compound  case  method  remark  result
amorphous In-Ga-Zn oxide (In:Ga:Zn = 1:3:2)  Zn atom (bonded to 4 O and 1 H; to 4 O without the defect; 2.08 Å from the defect) at an O vacancy with one H 3.6 Å away (charge -1; as H on metal; the missing O was bonded to 1 Ga and 3 Zn; the metals nearest to the vacant site are Zn at 1.2 Å, Ga at 1.6 Å, Zn at 2.4 Å, Ga at 3.0 Å and Ga at 3.5 Å)  HSE06 on r2SCAN geometries  such values missed their lab check; a learned potential made the glass; metals trap two of the electrons, and in HSE06 such forms are almost never as stable as charge +1  quadrupole coupling C_Q of ⁶⁷Zn 27.8 MHz
amorphous indium-zinc oxide (2:1 In:Zn)  Zn atom (bonded to 4 O; 2.94 Å from the defect) at an O vacancy with one H 3.8 Å away (charge -1; as H on metal; the missing O was bonded to 3 In and 1 Zn; the metals nearest to the vacant site are Zn at 1.8 Å, In at 1.8 Å, In at 2.2 Å, Zn at 2.9 Å and In at 3.2 Å)  HSE06 on r2SCAN geometries  such values missed their lab check; a learned potential made the glass; it may ionize in a larger cell; metals trap two of the electrons, and in HSE06 such forms are almost never as stable as charge +1  quadrupole coupling C_Q of ⁶⁷Zn 22.0 MHz
amorphous Ga-Zn oxide (Ga:Zn = 1:2)  Zn atom (bonded to 4 O; 3.35 Å from the defect) at interstitial H (charge -1; as H on metal; nearest metals Zn at 1.7 Å, Ga at 1.8 Å, Ga at 2.7 Å, Zn at 2.8 Å and Zn at 3.0 Å)  HSE06 on r2SCAN geometries  such values missed their lab check; a learned potential made the glass; usually not the lowest form at this charge; includes a lasting rearrangement of the glass  quadrupole coupling C_Q of ⁶⁷Zn 17.6 MHz
amorphous gallium-zinc oxide (1:5 Ga:Zn)  Zn atom (bonded to 4 O; 3.54 Å from the defect) at an O vacancy holding one H (charge +1; as H on metal; the missing O was bonded to 1 Ga and 3 Zn; nearest metals Ga at 1.7 Å, Zn at 2.0 Å, Zn at 2.3 Å, Zn at 2.4 Å and Zn at 3.4 Å)  HSE06 on r2SCAN geometries  such values missed their lab check; a learned potential made the glass  quadrupole coupling C_Q of ⁶⁷Zn 16.0 MHz
amorphous indium-zinc oxide (1:5 In:Zn)  Zn atom (bonded to 4 O; 3.66 Å from the defect) (the lower in coupling of 2 such) at an O vacancy holding one H (charge -1; as H on metal; the missing O was bonded to 1 In and 3 Zn; nearest metals Zn at 1.9 Å, Zn at 2.0 Å, Zn at 2.1 Å, In at 2.6 Å and Zn at 3.1 Å)  LAK on r2SCAN geometries  such values missed their lab check; a learned potential made the glass; metals trap two of the electrons, and in HSE06 such forms are almost never as stable as charge +1  quadrupole coupling C_Q of ⁶⁷Zn -34.0 MHz
amorphous In-Ga-Zn-O (In:Ga:Zn = 1:2:1)  Zn atom (bonded to 5 O; to 6 O without the defect; 2.65 Å from the defect) at an O vacancy (charge +2; the missing O was bonded to 2 Ga and 1 Zn; nearest metals Ga at 2.5 Å, Zn at 2.7 Å, Ga at 2.7 Å, Ga at 2.9 Å and Ga at 3.1 Å)  DFT-r2SCAN  such values missed their lab check; a learned potential made the glass  quadrupole coupling C_Q of ⁶⁷Zn -19.2 MHz; field-gradient asymmetry η 0.49
amorphous gallium-zinc oxide (1:1 Ga:Zn)  Zn atom (bonded to 4 O; 3.24 Å from the defect) at an O vacancy with one H 3.9 Å away (charge -1; as H on metal; the missing O was bonded to 3 Ga; the metals nearest to the vacant site are Ga at 1.3 Å, Ga at 1.5 Å, Zn at 1.8 Å, Zn at 3.2 Å and Zn at 3.3 Å)  DFT-r2SCAN  such values missed their lab check; a learned potential made the glass; metals trap two of the electrons  quadrupole coupling C_Q of ⁶⁷Zn 23.7 MHz; field-gradient asymmetry η 0.55
InGaZnO4 (amorphous, low density, 5.24 g/cm³)  Zn atom (bonded to 3 O; to 4 O without the defect; 2.53 Å from the defect) at an O vacancy with one H 3.7 Å away (charge -1; as H on metal; the missing O was bonded to 1 In and 2 Zn; the metals nearest to the vacant site are In at 1.7 Å, Zn at 1.8 Å, Zn at 1.9 Å, Zn at 2.5 Å and Zn at 3.2 Å)  HSE06 on r2SCAN geometries  such values missed their lab check; a learned potential made the glass; metals trap two of the electrons, and in HSE06 such forms are almost never as stable as charge +1  quadrupole coupling C_Q of ⁶⁷Zn 51.0 MHz